Compound; Symmetry; Method; Remark; Energy of mixing ΔE_mix (reference states: PdF4 and PtF4, both in space group I41md) [meV/atom]
PtPdF8; No. 44; SevenNet-0 (machine-learned potential); doubtful: the cell and its end members may not have kept one structure; 4.061